Calculated properties

ZrS₂ (space group Fm-3m) / LAK / formation energy per atom -1.52 eV per atom; vs expt.: ZrS2 (P-3m1): formation enthalpy -135.3 kcal/mol (298 K)